First-principles data

[r²SCAN+rVV10//rev-vdW-DF2] (CH3)2NNH2* on CO-precovered Ir(111), 7.8 CO nm⁻², 1.03 nm² cell (remark: the same calculation in rev-vdW-DF2 missed its lab check on clean surfaces; the layer rearranges into a higher form than its reference, and a lower one may exist): adsorbate binding energy (negative = attractive) = -1.57 eV, change in adsorption energy relative to the clean surface (positive = weaker binding) = 0.62 eV
[PBEsol on r²SCAN geometries] W2C [P-31m], vacancy-assisted lanthanum migration, on W's site, paired with a vacancy of W (remark: the same calculation in r2SCAN missed its lab check): activation energy of diffusion at a fixed vacancy concentration = 2.12 eV
[HSE06] cubic diamond (C), substitutional chlorine dopant, net spin 2 μB at charge +1 and 3 μB at charge 0 (remark: the spin is unsure; such energies were too low in their lab check): vertical emission energy for radiative electron capture at charge state +1 = 1.79 eV, E_abs for electron photoemission to the conduction band from q = 0 (vertical) = 3.35 eV, vertical PL energy, valence band hole captured by the defect at q = 0 = 1.94 eV, vertical photoionization energy for hole emission from charge state +1 = 3.50 eV
[PBE0-D3(BJ)//ωB97X-D3(BJ)] gas-phase dissociative ionization e⁻ + ScPhCl2 → ScPhCl + Cl⁺ + 2 e⁻ (remark: not checked against measurements): thermochemical threshold at 0 K = 18.19 eV
[r²SCAN molecular dynamics] GaAs(100)-(2×2), ending in As-S pairs, recoil ejection of S from the surface, kick along the outward normal to the S atom, which has 2 S-Ga and 1 S-As bonds to the surface and lies 0.35 Å below the highest atom, 1.28 nm² cell at 0 K, one trajectory after a recoil of 7.263 eV: S kinetic energy perpendicular to the surface at 93.7 fs = 0.79 eV, S kinetic energy perpendicular to the surface at 117.76 fs = 0.61 eV, S kinetic energy perpendicular to the surface at 142.9 fs = 0.51 eV
[PBEsol] WSi2 (C11b) (211) twin boundary with Cu on Si sites, one solute atom per 0.85 nm² (remark: not checked against measurements): impurity segregation energy at the most favourable site with respect to a substitutional lattice site in bulk WSi2 (negative = exothermic) = -0.30 eV
[r2SCAN] TaAl3 [I4/mmm], D022 structure, in tension along [101], other stresses relaxed: true tensile stress at 15% strain = 21.2 GPa, true tensile stress at 17.5% strain = 21.2 GPa, true tensile stress at 20% strain = 19.6 GPa
[TASK] S_Si close to the Si3N4–Si(001) interface, 3.3 Å into the Si from interface 1 (remark: one site in one model; shallow levels aren't counted): energetically favored charge state with E_F at the VBM of silicon = 2 e, q(E_F = E_C), Si = 0.00 e
[rev-vdW-DF2 with spin-orbit coupling] bilayer of GaSe-type Ga2SSe (Se-Ga-Ga-S from the bottom) on ZrS2 in AbC AccA stacking, sites lettered from the bottom, anions in capitals, strained to a common lattice (remark: not checked against measurements): valence band edge E_v relative to the upper vacuum level (at fractional position 0.21 along the line from Γ to K) = -6.234 eV, share of the VBM partial charge density in layer 1 from the bottom = 11 %, share of the VBM partial charge density in layer 2 from the bottom = 89 %, M-point conduction-band minimum (CBM) measured from the upper-surface vacuum level = -5.642 eV, contribution of layer 1 from the bottom to the conduction band minimum = 99 %, contribution of layer 2 from the bottom to the conduction band minimum = 1 %
[r2SCAN] Ga vacancy near the interface of a SiO2 layer on a GaN(1-100) substrate, 6.2 Å into the GaN from interface 2, at a site bonded to 4 N (remark: one site in one model; a metastable level in HSE06; a broken-symmetry spin state; the same calculation in HSE06 missed its lab check): energy of the +1/0 transition level relative to the valence-band edge of GaN = 0.06 eV
[r²SCAN+rVV10] perovskite SrTiO3 with 4 Ca for Sr and 4 Zr for Ti in 8 formula units, one quasi-random cell, stress-free, space group P1, pseudocubic axes a ≤ b ≤ c (remark: not checked against measurements; the perovskite cell's tilts and polarity may come from its cation order; the cell is polar, so this may be a frozen ferroelectric's response; omits the quantum motion that keeps real SrTiO3 non-polar; includes local shifts around the defects): polarization estimated from nominal ionic charges = 6.9 μC cm⁻²
[HSE06] Si2CN4 [Aea2], bismuth substitutional on silicon: shortest Bi–N separation, defect charge +1 = 2.04 Å, Bi off-site displacement, q = +1 = 0.32 Å, shortest Bi–N separation, defect charge 0 = 2.13 Å, Bi off-site displacement, q = 0 = 0.69 Å, shortest Bi–N separation, defect charge -1 = 2.18 Å, Bi off-site displacement, q = -1 = 0.77 Å
[binary-encounter-Bethe (BEB) theory on Hartree-Fock orbitals with an ωB97M-V threshold] gaseous NbCl5(NMe3), name: pentachloro(trimethylamine)niobium (remark: not checked against measurements): total ionization cross section at an incident electron energy of 12 eV = 0.199 Å², total ionization cross section at an incident electron energy of 15 eV = 2.55 Å², total ionization cross section at an incident electron energy of 20 eV = 9.18 Å², total ionization cross section at an incident electron energy of 30 eV = 18.6 Å², total ionization cross section at an incident electron energy of 50 eV = 26.6 Å², total ionization cross section at an incident electron energy of 70 eV = 28.4 Å²
[r²SCAN ΔSCF on r²SCAN+rVV10 geometries] pristine (110) facet of rutile-type SnO2, surface Sn atom (bonded to 5 O, and to O of the adsorbate; 1.5 Å below the adsorbate-free surface's top heavy atom; one of 2 alike) beside reacted acetic acid (split into C2H3O2 (on Sn) and H (on O)), coverage 0.78 per nm² (remark: its lab check passed, but had no case like this; its calibration, in a metal, may not carry over; other products may be lower): Sn 3d5/2 binding energy (referenced to the vacuum level of the adsorbate-free surface, calibrated to one measured line) = 493.30 eV
[DD-r²SCAN] beta-Si3N4, magnesium substitutional on silicon next to a silicon-on-nitrogen antisite defect, on the N site with 3 Si neighbours at a mean 1.73 Å, net spin 0 μB at charge +1 and 1 μB at charge 0 (remark: such barriers missed their lab check, and real ones can be far lower): E_b (Marcus), electron capture, q = +1 = 1.49 eV, classical barrier for hole capture at charge state 0 (configuration-coordinate diagram) = 2.38 eV, Marcus hole-capture barrier, q = 0 = 1.51 eV
[RPBE//r²SCAN+rVV10] α-cristobalite SiO2(101) with 4.9 single silanols per nm², etch step (*O)3Si(CH3) + Cl(g) → (*O)3Si(CH2•) + HCl(g) (Cl• taking H), 1.63 nm² cell (remark: r2SCAN+rVV10 missed its lab check on barriers; semilocal DFT tends to lower or remove radicals' barriers; the product is barely a minimum): transition-state energy relative to the adsorbed products = 0.02 eV